| Formula | Space group | Functional | Remark | Highest Γ-point phonon frequency [cm⁻¹] |
|---|---|---|---|---|
| hexagonal cobalt(II) telluride | P63/mmc | PBEsol | without LO-TO splitting | 244 |